Computed values

formula, case, functional, remark, lower limit on the imaginary-mode frequency νi at the saddle point [cm⁻¹]
"hydroxylated α-cristobalite SiO2(101) (4.9 OH/nm², single silanols)", "etch step (*NH)SiF3 + HCl(g) → *NH2 + SiClF3(g) (HCl breaking the last Si-N back bond), 1.63 nm² cell", r²SCAN+rVV10, the reference surface relaxed to a lower form; the saddle covers only a later part of the step; so low a frequency is only rough, 43